Calculated properties

Ni at the Σ7 (0001) twist grain boundary in hcp Ru, 0.75 solute atoms per nm² | DFT-r2SCAN (remark: this method missed its lab check) | segregation energy at the most stable site, relative to the most stable site in bulk Ru (negative = bound) -0.38 eV
reaction Ir(EtCp)(CO)2* → Ir(CO)2* + (EtCp)* on Ir(111) precovered with 5.6 NH per nm², supercell area of 1.61 nm² | harmonic transition-state theory on rev-vdW-DF2 (remark: this method missed its lab check on clean surfaces' barriers; the layer rearranges into a higher form than its reference, and a lower one may exist; an adsorbate's ring lies on the surface, and has nearly left its metal; the layer has a lower arrangement that the search missed; the barrier may be too high, as the path starts above the reactants' lowest state; the search may have missed a lower arrangement of the layer; no saddle, and the path may rise further; may be too fast, as any rise to the separated fragments isn't counted) | 200 °C forward rate constant, log10(k/s⁻¹) 5.2 | 300 °C forward rate constant, log10(k/s⁻¹) 6.6 | 400 °C forward rate constant, log10(k/s⁻¹) 7.6
excess bromine atom in a-Ta36Si14N50, in one cell, at the highest saddle of the easiest endless path, with nearby atoms Si 2.30, Ta 2.48, N 2.53, Ta 2.60, N 2.63, Ta 2.70, Ta 3.01 Å away, without zero-point energy | RPBE on rescaled r2SCAN geometries (remark: not checked against measurements; for H in metallic glasses such barriers are mostly above the measured ones; a learned potential made the glass) | permeation activation energy EP per atom with respect to Br2 gas 4.69 eV
Si-rich hydrogenated amorphous silicon nitride (a-SiN:H, 13 at.% H, Si52N56H16 supercell), one NH3 molecule, at the migration bottleneck of one glass model, centred 1.57 Å from the nearest atom before gas insertion, tightest contact 1.31 Å from guest H to host H | r2SCAN+rVV10 (remark: not checked against measurements; the glass is a bond-switching model; bonds of the glass change; for the intact gas, which may also react with the glass; the gas only turns or shifts at the saddle; a lower path may be missing) | permeation activation energy EP (maximum along the most favorable pathway through the glass, measured from the free gas) 3.23 eV | energy barrier for diffusion along the easiest path through the glass (highest point minus lowest-energy site) 4.19 eV | zero-point energy correction to the permeation barrier 0.14 eV
diamond cubic Si (space group Fd-3m), Al on Si's site next to Ga on Si's site, net spin 1 μB at charge -1 and 0 μB at charge -2 | DD-r2SCAN + one-dimensional multiphonon theory with HSE06 coupling (remark: the pair isn't bound at some charges; from an extrapolated curve; other routes probably dominate; such values missed their lab check badly, and real capture can be far faster) | hole capture cross section by direct multiphonon emission at 300 K for the defect in charge state -2 5.8e-24 cm²
ferroelectric LN (space group R3c, no. 161), Sc_Nb | DFT-r2SCAN (remark: this charge state isn't settled) | net atomic charge of Sc from Bader analysis, defect charge state +4 2.10 e | net atomic charge of Sc from Bader analysis, defect charge state +2 2.10 e | net atomic charge of Sc from Bader analysis, defect charge state +1 2.08 e | net atomic charge of Sc from Bader analysis, defect charge state -2 2.11 e
bare SnO2(110) in the rutile structure, ordered monolayer of the phosphonic acid C6H2F5O3P (R-PO(OH)2 → RPO3H* + H*, R = pentafluorophenyl, H* on a surface anion), 2-molecule cell, 3.11 molecules/nm² | optB88-vdW on rev-vdW-DF2 geometries (remark: this kind of calculation missed its lab check; sensitive to the slab's thickness; such changes were mostly too negative; protons moved, so the layer isn't quite the equation's product) | surface-dipole contribution to the work function change on coating (vacuum-level step, no band bending) -0.07 eV
HfF4 (amorphous), ligand transfer F* + HCOOH → HCOO* + HF, which hands HCOO to a top Hf atom (originally bonded to 6 F), 1.39 nm² supercell | r2SCAN+rVV10 (remark: one site of one small amorphous model) | bond length of the newly formed O–Hf bond in the product state 2.10 Å
amorphous SiO2 with 1.4 × 10¹⁴ free OH groups/cm², etch step (*O)SiF3 + H2O(g) → *OH + SiF3(OH)(g) (H2O breaking the last Si-O back bond; once the site has reacted with 2 HF), at the Si atom initially coordinated to three F at 1.56, 1.57 and 1.58 Å and one O at 1.59 Å, breaking the 1.59 Å bond, 1.45 nm² supercell | HSE06-D3(BJ)//r2SCAN+rVV10 (remark: one patch of a glass that a learned potential made; one site of one small amorphous model; the surface is metastable, as it has a lower form) | position of the slab's lowest empty electronic level after the step and loss of any gaseous product (vacuum level set to zero) -1.99 eV
the gas-phase dissociative electron attachment e⁻ + Mg(OH)(dmap) → Mg(OH) + dmap⁻, dmap: 1-dimethylamino-2-propoxo | r2SCAN-D4//ωB97X-D3(BJ) (remark: not checked against measurements) | Eth (thermochemical, 0 K) 2.87 eV
Co (cobalt) (space group P6_3/mmc, no. 194), yttrium solute on a cobalt site at an edge ⟨a⟩ dislocation on the basal plane, b = 1/3⟨11-20⟩, line direction ⟨1-100⟩, slip plane (0001), one defect per 8.7 Å of dislocation line | RPBE | nearest-neighbor distance of Y at the dislocation core 2.65 Å | Löwdin Q(Y), core site -0.47 e | Hirshfeld moment on the Y atom at the dislocation core 0.29 μB | distance r from the core center, most stable site 2.2 Å | excess Voronoi volume of its most stable site in the clean dislocation core 5.4 %
amorphous GaZnO_x (Ga/Zn = 5/1), Ga atom (bonded to 5 O; 3.08 Å from the defect) at interstitial H (charge -1; as H on metal; nearest metals Ga at 1.6 Å, Ga at 2.6 Å, Ga at 2.7 Å, Ga at 2.8 Å and Zn at 2.9 Å) | HSE06 on r2SCAN geometries (remark: such values missed their lab check; a learned potential made the glass; usually not the lowest form at this charge; the sign means little, as η is near 1) | ⁷¹Ga C_Q -16.5 MHz
amorphous GaZnO_x (Ga/Zn = 2/1), O atom (bonded to 3 Ga; 3.36 Å from the defect) at interstitial H (charge -1; as H on metal; nearest metals Ga at 1.6 Å, Ga at 2.5 Å, Ga at 2.9 Å, Ga at 3.0 Å and Ga at 3.2 Å) | LAK on r2SCAN geometries (remark: such values missed their lab check; a learned potential made the glass; usually not the lowest form at this charge) | ¹⁷O C_Q 5.73 MHz
m-zirconium oxide, Ca_Zr–v_O complex, charge +1, spin 1/2, on the O site with 3 Zr at a mean 2.09 Å, about C1 symmetry, nucleus: Zr with 7 O at 2.05 to 2.25 Å, 2.25 Å from the atom with the most spin | PBEsol on HSE06 geometries (remark: this charge is never the stable one; the isotropic part lacks core polarization) | ⁹¹Zr dipolar hyperfine term T (A∥ = a_iso + 2T) 0.32 MHz
second transition state (TS2) for breaking the Si-N bond of the Si3N4 model cluster SiF3-NHSiH3 with HF2⁻(aq), 6 further explicit waters, etchant at 1 mol/L, associative path; at this point: 4 H transfers | B3LYP-D4/C-PCM | Si–N_LG distance (LG: leaving group) 1.731 Å | magnitude of the imaginary wavenumber 455 cm-1
individual Cd atom on a free-standing 1H-MoTe2 membrane with a single-atom Mo vacancy, adatom at its adsorption site, supercell with 62 sheet atoms | r2SCAN+rVV10 | HOMO energy relative to the vacuum level on the atom's side -4.70 eV | bottom empty electronic level, measured from the vacuum level on the side where the atom sits -4.26 eV
distorted, bare (100) slab of cubic TaN, C atom (bonded to H, C and S, and to Ta of the surface; one of 2 alike) of intact adsorbed thiophene, 0.65 nm⁻² coverage | r2SCAN on r2SCAN+rVV10 geometries (remark: the thin slab distorts; the surface is metastable, as it has a lower form) | ground-state QTAIM charge of C -0.36 e | QTAIM charge of C in the presence of the core hole, including the hole's charge -1.10 e | Bader electrons gained by the adsorbate upon core-hole creation (overestimates the charge transfer) 0.69
reaction Zr(CH3C(CH2)CH3)CpCl2* → ZrCpCl2* + CH3C(CH2)CH3* on Al-terminated D023-ZrAl3(110) | harmonic transition-state theory on optB88-vdW//rev-vdW-DF2 (remark: the same calculation in rev-vdW-DF2 missed its lab check on barriers; a bond is so stretched that an adsorbate may be little more than its pieces) | 200 °C forward rate constant, log10(k/s⁻¹) 10.3 | 300 °C forward rate constant, log10(k/s⁻¹) 10.8 | 400 °C forward rate constant, log10(k/s⁻¹) 11.1
H abstraction from CH3CH2OH* forming CH3CH2O* and H* on Mo(110) functionalized with 2.3 acac per nm², 1.75 nm² cell, acac: acetylacetonate | RPBE//rev-vdW-DF2 (remark: the layer has a lower arrangement that the search missed; the barrier may be too high, as the path starts above the reactants' lowest state; any barrier to entering the layer is left out) | transition-state energy referenced to the vapour-phase reactant 0.94 eV
2H-MoTe2 (P63/mmc) with V on 12.5% of the Mo sites (1.6×10²¹ cm⁻³), bulk layered crystal, periodic array of neutral dopants, at the undoped r2SCAN+rVV10 lattice, no spin-orbit coupling | LAK on r2SCAN+rVV10 geometries (remark: not checked against measurements; its carriers are neither clearly free nor bound; the valence band edge is ill-defined) | minority-spin VB edge shift (doped − undoped), lowest split level -0.477 eV | lowest Ev sublevel spectral weight (minority spin) 18 % | doping-induced energy shift of the second-lowest VBM sublevel, minority spin 0.254 eV | spectral weight of the 2nd-lowest sublevel of the split VB edge for minority spin 80 %
hydroxyl-terminated MgO(111) slab (13.1 bridging OH/nm²) that has adsorbed 2.2 HCl/nm², 0.92 nm² supercell | r2SCAN+rVV10 | mean net atomic charge (Bader) before modification, surface O that gains 1 added H neighbours -1.43 e | q_O from Bader analysis, averaged over surface O with 1 bonded added H, after modification -1.37 e | initial mean bond distance to back-bonded Mg neighbours, intact bonds, for surface O that takes up 1 added H 2.015 Å | final mean length of surviving O–Mg back bonds at surface O coordinated by 1 added H 2.253 Å
ordered In0.5Al0.5P (space group P-4m2, no. 115), Mo_Al | r2SCAN with HSE06 band edges | zero-phonon energy for hole capture at a centre of charge 0 1.24 eV | Franck–Condon relaxation energy on hole trapping by the 0 charge state 0.10 eV | emission linewidth at 300 K for hole capture by the 0 charge state 0.17 eV
rutile titania (space group P4_2/mnm, no. 136), Cr_Ti, charge +1, spin 1/2, about C1 symmetry, nucleus: O with 1 Cr at 1.84 Å and 2 Ti at 2.01 to 2.06 Å, 1.84 Å from the atom with the most spin | DFT-HSE06 | l = 1 component of the spin population in the atom's PAW sphere -0.015 electrons
the aqueous cleavage of the B-O bond of BF2-OSi(OH)3 (a cluster model of borosilicate glass) by H2PO4⁻, 3 further explicit waters, etchant at 1 mol/L, associative path | r2SCAN-D4/SMD//B3LYP-D4 (remark: this method missed its lab check; no saddle was found, so a constrained structure stands in for it) | Gibbs free energy change at 25 °C from the separated reactants to transition state 1 (B-O bond-forming step) 1.8 kJ mol⁻¹ | Gibbs free energy of TS2 (B–O bond cleavage with 2 H transfers) relative to the separated reactants at 25 °C 4.0 kJ mol⁻¹
InP (F-43m) with As on 3.12% of the P sites (6.1×10²⁰ cm⁻³), periodic array of neutral dopants, at the undoped r2SCAN+rVV10 lattice, no spin-orbit coupling | TASK on r2SCAN geometries (remark: not checked against measurements) | cell volume times rms matrix element of the dopant potential between conduction states separated by 0.93 Å⁻¹ and lying 0.90 eV from the band edge 13 eV Å³
intermediate of the gas-phase ligand exchange AlH(C2H5)2 + AlH3 → AlH2(C2H5) + AlH2(C2H5), S = 0, new bonds formed and old bonds not yet broken | ωB97M-V//ωB97X-D3(BJ) (remark: not checked against measurements) | H(298 K) − ΣH(free reactants, 298 K) -116.4 kJ mol⁻¹
Si0.5Ge0.5(100), each dimer Si-OH/Ge-H, with the orientation alternating between the two sides of the row, reaction O-H* + WF6 → O-WF5* + HF (first ligand exchange), 1.22 nm² supercell | HSE06-D3(BJ)//r2SCAN+rVV10 with a ωB97M-V cluster correction (remark: r2SCAN+rVV10 missed its lab check on barriers; one random arrangement of the alloy) | ΔE‡ (from the adsorbed state) 0.76 eV | ETS − E(separated reactants) 0.11 eV | barrier for the back reaction of the adsorbed products 1.30 eV | max(Ej − Ei) over all states i and later states j of the reaction path, including the desorbed state 0.76 eV
Al(Me-amd)(C2H5)2 adsorbed on Al-terminated θ-CuAl2(001), Me-amd: N,N'-dimethylacetamidinate | detailed balance with unit sticking on r2SCAN+rVV10//rev-vdW-DF2 (remark: the same calculation in rev-vdW-DF2 missed its lab check on binding energies) | desorption rate constant at 200 °C, log10(k/s⁻¹) 0.8
gas-phase protolysis Ir(CH2CHCHCH2)Cp + HI → Ir(CH2CHCHCH2)I + CpH | CCSD(T)//ωB97X-D3(BJ) (remark: the same calculation in ωB97M-V missed its lab check on transition metals' reaction enthalpies) | enthalpy change of the reaction at 298 K 87.6 kJ mol⁻¹
TiSi2 (titanium disilicide) (space group Fddd, no. 70), diffusion of interstitial I, at the energy minimum I displaces one Si and sits on its site, along [001], the direction of fastest diffusion (a ≤ b ≤ c), p(I2) = 1 bar, dilute-limit approximation, compound formation neglected | RPBE + harmonic transition-state theory on rescaled r2SCAN geometries and vibrations (remark: not checked against measurements; the small cell strains the interstitial, raising its energy; the small cell strains the saddle, raising its energy; one saddle of the network is mostly a move of host atoms, with an assumed prefactor; one hop wasn't confirmed by a DFT saddle, so a barrier may be higher) | log10 P (permeability in atoms/m/s, T = 100 °C) -88.1 | log10 P (permeability in atoms/m/s, T = 400 °C) -41.1 | log10 P (permeability in atoms/m/s, T = 800 °C) -19.3
GaN (wurtzite), Zn content 8.33% and Hf content 8.33% of cation sites, (0001) film, εxx = εyy = +2%, single SQS cell (Ga40Zn4Hf4N48), single ferroelectric domain | DFT-PBEsol (remark: not checked against measurements) | C11 285 GPa | C12 105 GPa | C13 94 GPa | C33 282 GPa | C44 85 GPa
HfZrO4 (space group Pc), C on O's site next to C on O's site, polar orthorhombic phase, Hf and Zr in alternate (001) planes, charge +1, spin 1/2, on the O site with 2 Hf and 2 Zr at a mean 2.19 Å and the O site with 2 Hf and 2 Zr at a mean 2.19 Å, about C1 symmetry, nucleus: Zr with 5 O at 2.04 to 2.25 Å and 2 C at 2.24 to 2.27 Å, 2.24 Å from the atom with the most spin | r2SCAN on HSE06 geometries (remark: not checked against measurements; this charge is never the stable one; the sign means little, as η is near 1) | e²qQ/h (⁹¹Zr) 32.7 MHz